Calculated properties

Q: What does rev-vdW-DF2 give for atomic F adsorbed on bare β-Mo2N(001) (coverage 0.69 per nm²) (remark: the surface is metastable, as it has a lower form; a bond of the surface opens)?
A: The shortest bond length between an F atom of the adsorbate and an Mo atom of the surface is 1.92 Å.

Task: estimate the RPBE//rev-vdW-DF2 result for the step from cyclo[C(CC)CCHCHCHCH]* and O* (initial state) to cyclo[C(CC)CCCHCHCH]* and OH* (final state) on the Ru(10$\bar{1}$5) facet (remark: not checked against measurements).
Answer: ΔE$_r$ (each adsorbed species calculated separately) 0.38 eV

Q: What does optB88-vdW//r²SCAN+rVV10 give for the reaction [S]* + Ru(tmm)(CO)3 → [S]Ru(tmm)(CO)2* + CO (Ru(tmm)(CO)3 = tricarbonyl(trimethylenemethane)ruthenium) at a full inhibitor layer of butanethiol (bound by BuSH → C4H9* + S* + ½ H2; 2.7 per nm²) on bare W(110) surface (surface cell area 1.48 nm²) (remark: not checked against measurements; from a constrained structure, not a true saddle)?
A: The apparent barrier (transition state vs. separated reactants) is 0.41 eV and the activation energy E$_a$ referenced to the adsorbed state is 1.14 eV.

Task: estimate the ωB97X-D3(BJ) result for the gas-phase ligand-exchange reaction SiHCl$_3$ + AlI$_3$ → SiHCl$_2$I + AlClI$_2$.
Answer: r(Si–I) for the bond formed in the first product 2.40 Å, Mayer bond order between the newly bonded Si and I atoms in the first product 1.21 and Hirshfeld charge of Si in the first product 0.30 e